Calculated properties

YbPb (P4/mmm), (110) surface, 12.5 Å film by r²SCAN (remark: doubtful) => density of states within about 0.2 eV of the Fermi energy 1.919 states/eV per atom
Be2CuGaSe4 (I-42m, tetragonal) by r²SCAN => single-crystal elastic constant C44 54.39 GPa, Poisson's ratio ν_H in the Hill approximation 0.269, polycrystalline longitudinal sound velocity 5.151 km/s, transverse elastic wave velocity in the polycrystal 2.897 km/s, Debye characteristic temperature from elastic data 356.4 K
ordered InTe0.5S0.5, nanosheet by HSE12 => theoretical width of the largest electronic gap close to E_F 1.943 eV, theoretical energy separation between the highest filled and lowest empty states 1.943 eV
AlB2-type CrB2 (P6/mmm), (11-20) surface, 7.4 Å film by r2SCAN+rVV10 (remark: doubtful) => work function φ 5.68 eV [lab value: CrB2 (hexagonal, P6/mmm): work function = 3.4 eV]
strontium tungstate (C2/c, monoclinic), Zr(Sr) center, 1 out of 4 by HSE (remark: doubtful: the moment doesn't fit the electron count, so bands are partly filled on this k-mesh) => theoretical width of the largest electronic gap close to E_F 3.187 eV, theoretical energy separation between the highest filled and lowest empty states 0.000 eV, total magnetization of the cell 1 μ_B, max. atomic spin moment m_s 0.335 μ_B
Ga2V2O7 (1 1 0) (C2/m, monoclinic), 14.6 Å thick by SevenNet-0 (machine-learned potential) => γ_surf 0.23 J m-2
YPd2Ga, (100)-oriented film, approximately 7 Å thick, with Si on the outermost Ga sites by r²SCAN (remark: doubtful: the average over energy may be far from the value at the Fermi level itself, and can even change the other way) => density of states within about 0.2 eV of the Fermi energy 0.640 states/eV per atom
In2Ga5PAs6 (R3m), neutral In vacancy (site 2 of 2), 42-atom cell by HSE (remark: doubtful: the moment doesn't fit the electron count, so bands are partly filled on this k-mesh) => theoretical energy separation between the highest filled and lowest empty states 0.000 eV, total magnetization of the cell 1.499 μ_B, max. atomic spin moment m_s 0.296 μ_B
Y2Ni2AlGa3 (Cm) by r2SCAN+rVV10 => formation energy -0.71 eV atom⁻¹
Sr2Ir4InGe3 (C222, orthorhombic), As(Ge) center (4-fold site), 1 out of 9 by PET-OMAD-S (machine-learned potential) => energy of substitution 0.16 eV
PbZrO3 (P21/c), (110) surface, 8.7 Å film by r²SCAN => γ_surf 0.86 J m-2
Zr4AuIn3 (1 1 0) (P4/mmm, tetragonal), 8.8 Å thick by r²SCAN => average nearest-neighbour interatomic distance 3.026 angstrom, film thickness (nucleus to nucleus) 6.912 angstrom, smallest interatomic separation 2.895 angstrom
Sc4Cu2ZnAl (R-3m, rhombohedral) by r2SCAN+rVV10 => density of states within about 0.2 eV of the Fermi energy 0.695 states/eV per atom
Y4N3 (1 0 0) (I4/mmm, tetragonal), 12.2 Å thick by HSE => density of states within about 0.2 eV of the Fermi energy 0.270 states/eV per atom
BaPd6Ge4 (P-6m2), neutral Ge interstitial, 33-atom cell, from the pure elements by r2SCAN+SOC (remark: doubtful: it includes the strain energy of another functional's geometry) => E_form 2.64 eV
CoCrP2 (P21/m, monoclinic) by DFT-LDA => density of states within about 0.2 eV of the Fermi energy 0.603 states/eV per atom